We ran ωB97M-V/C-PCM//B3LYP-D4 on the aqueous oxidation of the Si-B bond of SiH2(OH)-BH3⁻ (a cluster model of boron-doped silicon) by peracetic acid (oxidation by a one-step mechanism, 1 mol dm⁻³ etchant, 3 explicit water molecules added) (remark: this method missed its lab check) and found that its Gibbs energy of the reactant complex relative to the separated reactants (25 °C) is 18.0 kJ/mol, its Gibbs energy of the transition state relative to the separated reactants (Si-O forms, B-O forms, Si-B breaks and O-O breaks, 25 °C) is 103.4 kJ/mol and its Gibbs energy of the product complex relative to the separated reactants (25 °C) is -479.6 kJ/mol.
We ran DFT (r2SCAN) on a Ga atom (bonded to 4 O at 1.82 to 1.92 Å) in amorphous Ga2O3 (defect-free, quenched sample 4) (remark: such values missed their lab check; a learned potential made the glass; the sign means little, as η is near 1) and found that its quadrupole coupling C_Q of ⁷¹Ga is -20.0 MHz and its field-gradient asymmetry η is 0.97.
When a surface W atom (bonded to 10 W, and to C and Ru of the adsorbate; 0.1 Å above the adsorbate-free surface's top heavy atom) beside the adsorbed product of the step Ru(dmbd)(CO)3 → Ru(dmbd)(CO)2* + CO* (dmbd = 2,3-dimethylbutadiene) on clean W(110) (surface coverage 0.88 nm⁻²) is calculated with RPBE ΔSCF on r2SCAN+rVV10 geometries (remark: its lab check passed, but had no case like this; the product may have lower forms), the core-level W 4f7/2 binding energy (from the Fermi level, calibrated to one measured line) is 31.25 eV and the core-level W 4f7/2 binding-energy shift (relative to the substrate's own line) is -0.14 eV.
When the reaction Zn* + Cl* + CH4(g) → Zn(CH3)* + HCl(g) at a top Zn atom (originally bonded to 4 Cl) on (100) crystal face of the δ form of ZnCl$_{2}$ (surface unit cell of 1.82 nm²) is calculated with r2SCAN+rVV10 (remark: not checked against measurements; a state may be metastable), the reaction energy of the ligand's uptake is 2.19 eV.
When one chlorine atom captured by a single vacancy in Mo (Im-3m) (equilibrated vacancies, P_HCl = P_H$_{2}$ = 1 bar, provided no compound phase forms) is calculated with r2SCAN+rVV10 on rescaled r2SCAN geometries (remark: not checked against measurements), the log10 of the solubility in Cl atoms per host atom (100 °C) is -57.9, the log10 of the solubility in Cl atoms per host atom (400 °C) is -33.9 and the log10 of the solubility in Cl atoms per host atom (800 °C) is -22.6.
When a neutral C vacancy defect (Vac$_\text{C}$) in C1 Ti1 (Fm-3m) (referenced to elemental C) is calculated with RPBE on rescaled r2SCAN geometries (remark: not checked against measurements), the defect formation energy is 0.52 eV.
When a free-standing (100) film of 3 cation layers cut from antipolar orthorhombic (Pbca) ZrO2 (indexed on a 10.1 × 5.3 × 5.1 Å cell, bare) is calculated with PBEsol on r2SCAN+rVV10 geometries (remark: not checked against measurements), the energy of the crystal that it was cut from relative to the bulk monoclinic (P21/c) phase is 41.0 meV per cation.
When a 6-atom Sn cluster on Ru(0001) (lowest form found, unreacted with the surface) is calculated with DFT (PBEsol) (remark: the same calculation in r2SCAN+rVV10 missed its lab check; the program warned about an electronic state), the binding energy per atom against free atoms (positive if bound) is 4.98 eV.
We ran HISS on near-interfacial V_O defect with one N atom added, a-SiO$_{2}$ on a-InGaZnO$_{4}$, model #2 (within non-crystalline InGaZnO$_{4}$, 6.6 Å from interface no. 1) (remark: one site in one model; a nearby site is lower; a lower state of another sort isn't counted; includes a wider rearrangement of the stack; not checked against measurements) and found that its binding energy (positive if bound) relative to a free N atom (charge +1 before and after) is 4.97 eV.
When an O atom (bonded to 1 In, 1 Ga and 1 Zn; 2.92 Å from the defect) at an O vacancy holding one H (charge +1; as H on metal; the missing O was bonded to 1 In and 3 Zn; nearest metals Zn at 2.0 Å, Zn at 2.1 Å, Zn at 2.4 Å, In at 2.5 Å and In at 3.0 Å) in amorphous In-Ga-Zn oxide (In:Ga:Zn = 3:1:1) is calculated with DFT (r2SCAN) (remark: not checked against measurements; a learned potential made the glass; without the cell's charged background, about 0.2 eV higher per unit of positive charge; with the core hole its sign may differ), the initial-state O 1s binding-energy shift (relative to its element's mean in the defect-free film) is -0.55 eV and the initial-state O 1s binding-energy shift (relative to the same atom without the defect) is 0.24 eV.
When CaHfO$_{3}$ (ilmenite type) (unstressed R-3 structure) is calculated with HSE06 on r2SCAN+rVV10 geometries (remark: not checked against measurements; the ilmenite-type cell's phonons weren't tested), the computed band gap is 6.72 eV.
When polar orthorhombic (space group No. 29) Hf$_{0.5}$Zr$_{0.5}$O$_{2}$ co-substituted with Y (12.5% of cation sites) and Ge (6.25% of cation sites) plus compensating O-site vacancies (3.12% of O sites) (stress-free, Hf$_{13}$Zr$_{13}$Y$_{4}$Ge$_{2}$O$_{62}$ SQS supercell, one configuration) is calculated with r2SCAN+rVV10 (remark: not checked against measurements), the lattice constant a is 5.245 Å, the lattice constant b is 5.084 Å and the lattice constant c is 5.109 Å.
When the N_O defect in a-In-Ga-Zn-O with a cation ratio of In:Ga:Zn = 1:1:4 (O site, host d(O–Zn) = 1.91, 1.95, 1.96 Å and d(O–In) = 2.18 Å, E$_{F}$ = E$_{CBM}$, μ = ½E(N$_{2}$) and ½E(O$_{2}$)) is calculated with hybrid DFT (HSE06) (remark: a learned potential made the glass; not checked against measurements, and a related check on crystals missed; a single hole may be bound too weakly; one site in one model), the formation energy (charge 0) is 4.93 eV.
We ran DFT (r2SCAN) on an H atom (of a hydroxyl; nearest O at 0.989 and 1.72 Å; its O has Zn at 1.90 Å (which has 4 O), In at 2.15 Å (5 O)) at interstitial H (charge -1; as a hydroxyl; nearest metals Zn at 2.6 Å, In at 2.8 Å, In at 2.8 Å, Zn at 2.9 Å and Zn at 3.1 Å) in underdense amorphous InGaZnO$_{4}$ of density 4.75 g/cm³ (remark: such values missed their lab check, which had only other elements; a learned potential made the glass; it may ionize in a larger cell; metals trap two of the electrons, and in HSE06 such forms are almost never as stable as charge +1) and found that its quadrupole coupling C_Q of ²H is 0.217 MHz and its field-gradient asymmetry η is 0.08.
We ran DFT (r2SCAN) on Cr at an interstitial site (Cr$_\text{i}$) in Al1 N1 (lowest-energy structure on the migration pathway) (remark: a rival form or path lies close; not checked against measurements) and found that its relaxation volume (charge +3, Fermi level at the valence band top) is 10.9 Å³ and its relaxation volume (charge +3, Fermi level at the conduction band bottom) is 31.2 Å³.
When an Os atom occupying a Si lattice site (Os$_\text{Si}$) in quartz (SiO$_{2}$) (P3$_{2}$21) (total magnetic moment 2 μB for q = +2 and 1 μB for q = +1) is calculated with DFT (r2SCAN) (remark: the spin is unsure; from an extrapolated curve; such values missed their lab check), the relaxation energy (charge +2, from the geometry of charge +1) is 1.15 eV and the Huang Rhys factor (charge +2, from the geometry of charge +1) is 39.
When Cu5 K2 Te5 (Cmcm) (r2SCAN-optimized geometry with lattice parameters a < b < c) is calculated with LAK (remark: without dispersion, so weakly bound layers or chains may lie too far apart), the product ρλ of resistivity and mean free path (constant mean free path, along a) is 18.8 ×10⁻¹⁶ Ω m², the product ρλ of resistivity and mean free path (constant mean free path, along b) is 2860 ×10⁻¹⁶ Ω m², the product ρλ of resistivity and mean free path (constant mean free path, along c) is 188 ×10⁻¹⁶ Ω m² and the product ρλ of resistivity and mean free path (constant mean free path, from the conductivity's mean over directions) is 51.0 ×10⁻¹⁶ Ω m².
We ran PBEsol ΔSCF on r2SCAN+rVV10 geometries on an N atom (bonded to 2 C and Si, and to Hf of the surface) of intact adsorbed SiMe2(NMe2)2 on surface-hydroxylated m-HfO$_{2}$(-111) (2.3 OH_t and 2.3 OH_br per nm²) (surface coverage 0.76 nm⁻²) (remark: not checked against measurements) and found that its core-level N 1s binding-energy shift (relative to N bonded to 2 C and Si in gaseous SiMe2(NMe2)2) is 0.36 eV.
We ran harmonic transition-state theory on rev-vdW-DF2 on the reaction AlH(EtCp)* → AlH* + (EtCp)* on Al/Ir-terminated IrAl(110) (remark: this method missed its lab check on barriers) and found that its log10 of the forward rate constant in s⁻¹ (200 °C) is 9.1, its log10 of the forward rate constant in s⁻¹ (300 °C) is 9.9, its log10 of the forward rate constant in s⁻¹ (400 °C) is 10.4 and its log10 of the backward rate constant in s⁻¹ (300 °C, per site at unit coverages) is 9.2.
We ran r2SCAN+rVV10 on tetragonal (P42/nmc) ZrO2 with Al on 12.5% of the cation sites and F on 6.25% of the anion sites (stress-free, one quasi-random Zr28Al4O60F4 cell) (remark: the tetragonal cell is distorted, and is tetragonal only on average) and found that its density is 5.765 g/cm³ and its effective polar phonon frequency is 238 cm-1.
When a freestanding MoSi$_{2}$N$_{4}$ monolayer with one inner N atom replaced by O is calculated with hybrid DFT (HSE06) (remark: depends on the cell's size; not checked against measurements), the formation energy when neutral (from O2 gas and N2 gas) is -0.49 eV.
We ran LAK on r2SCAN geometries on an O atom (bonded to 1 In and 3 Zn; 3.92 Å from the defect) at interstitial H (charge -1; as a hydroxyl; nearest metals Zn at 2.4 Å, Zn at 2.5 Å, Zn at 2.6 Å, In at 2.8 Å and Zn at 3.1 Å) in amorphous multicomponent oxide with In, Ga and Zn cations in a mole ratio of 1:1:2 (remark: such values missed their lab check; a learned potential made the glass; it may ionize in a larger cell; metals trap two of the electrons, and in HSE06 such forms are almost never as stable as charge +1; the sign means little, as η is near 1) and found that its quadrupole coupling C_Q of ¹⁷O is -2.65 MHz.
When the aqueous oxidation of the Ge-Si bond of Ge(OH)2F-SiH3 (a cluster model of SiGe) by peracetic acid (3 further explicit waters, etchant at 1 mol/L, multistep oxidation) is calculated with ωB97M-V/SMD//B3LYP-D4 (remark: this method missed its lab check; a lower path may exist; ωB97M-V's barriers for Ge and SiGe are far above those from measured etch rates), the Gibbs energy barrier at 25 °C (largest rise from the reactants or any minimum reached first) is 75.4 kJ/mol, the log10 of the Eyring rate per bond in s⁻¹ (25 °C, 1 mol/L of etchant) is -0.4 and the log10 of the second-order Eyring rate constant per bond in L mol⁻¹ s⁻¹ (25 °C, dilute limit) is -0.4.
When the etch step (*Si)2SiCl2 + H2O(g) → (*Si)SiCl2(OH) + *SiH (H2O breaking the Si-Si back bond; once the site has reacted with 1 Cl2) on Cl/Si(100)-(2×1) with Cl-Si-Si-Cl dimers (1.18 nm² supercell) is calculated with RPBE//r2SCAN+rVV10 (remark: r2SCAN+rVV10 missed its lab check on barriers; includes the strain of a crowded layer), the activation barrier (from the adsorbed state) is 0.64 eV, the transition-state energy (relative to the separated reactants) is 0.73 eV, the reverse barrier is 1.63 eV and the overall barrier (largest rise from any state to a later one) is 0.73 eV.
We ran r2SCAN on HSE06 geometries on a Ge atom occupying a Ti lattice site (Ge$_\text{Ti}$) in anatase TiO$_{2}$ (I4$_{1}$/amd) (charge +1, spin 1/2, about Cs symmetry, nucleus: O with 1 Ge at 1.88 Å and 2 Ti at 1.93 to 2.04 Å, 2.64 Å from the atom with the most spin, mean of 2 alike) and found that its quadrupole coupling eQVzz/h of ¹⁷O is -3.53 MHz and its net spin on the atom (in its Voronoi cell) is 0.054 electrons.
We ran HSE06 on r2SCAN geometries on amorphous GeO$_{2}$ with one added Na atom (charge state +1, E$_{F}$ at midgap, averaged over the lowest-energy site of each cell) (remark: not checked against measurements; a learned potential made the glass) and found that its solution energy (against a free Na atom) is -4.47 eV.
When an ordered monolayer of the carboxylic acid C19H38O2 (R-COOH → RCOO* + ½ H2, R = octadecyl) on clean Ta(110) (grafting density 3.72 molecules/nm², 2 per simulation cell) is calculated with rev-vdW-DF2 (remark: not checked against measurements; a carboxylate has bent over, and binds through its carbon too), the reaction energy per molecule (from the uncoated surface and the gas, negative if favourable) is -4.25 eV and the reaction energy per area (from the uncoated surface and the gas, negative if favourable) is -15.8 eV/nm².
We ran r2SCAN+rVV10 on a C atom (bonded to 3 H and C; one of 2 alike) of gaseous acetone (single molecule in vacuum) and found that its bond length C-H is 1.09 Å and its bond length C-C is 1.51 Å.
When rutile TiO$_{2}$ with 1 Be_Ti and 2 H_i per 16-f.u. cell (lowest-energy ordering found, stress-free lattice, symmetry P1, ideal rutile axes chosen so that a ≤ b, single domain, mechanically clamped response at 0 K) is calculated with r2SCAN+rVV10 with PBEsol's Born charges and ε∞ (remark: this method missed its lab check; the rutile cell is partly reconstructed; the rutile cell can't hold a distortion that may lower it; the cell is polar, so this may be a frozen ferroelectric's response; undoped rutile TiO2 comes out much too soft), the mean static permittivity is 129, the static permittivity along a is 89.9, the static permittivity along b is 99.7 and the static permittivity along c is 196.
We ran HISS on an O vacancy in the interfacial region of orthorhombic Hf$_{0.5}$Zr$_{0.5}$O$_{2}$(100) on amorphous SiO$_{2}$ (a-SiO$_{2}$ side, 5.7 Å from interface 1, site with 2 Si nearest neighbors) (remark: one site in one model; includes a wider rearrangement of the stack; not converged with the cell's size; the same calculation in HSE06 missed its lab check) and found that its effective correlation energy U (charge +1) is -0.32 eV.
We ran scalar-relativistic PBE0 on a two-atom system of uncharged Cr and W in free space (lowest electronic state found, head-on collision, vs. center-of-mass energy) (remark: not checked against measurements) and found that its distance of closest approach (at 300 eV) is 0.836 Å, its distance of closest approach (at 1000 eV) is 0.630 Å and its distance of closest approach (at 3000 eV) is 0.4542 Å.
We ran PBE0-D3(BJ)//ωB97X-D3(BJ) on gaseous Mn(CO)3⁻ (triplet, anion of: tricarbonylmanganese) (remark: the singlet is spin-contaminated, so the true gap may differ much; a ground state's spin is unsure) and found that its electronic energy of the singlet relative to the triplet is 0.38 eV.